Simulation summary

With binary-encounter-Bethe (BEB) theory on G0W0 levels//ωB97X-D3(BJ), we obtain for gaseous OsI4 (name: osmium tetraiodide) (remark: not checked against measurements) a total electron-impact ionization cross section at 70 eV of 28.5 Å², a total electron-impact ionization cross section at 100 eV of 26.2 Å², a total electron-impact ionization cross section at 200 eV of 19.2 Å², a total electron-impact ionization cross section at 500 eV of 10.6 Å² and a total electron-impact ionization cross section at 1000 eV of 6.27 Å².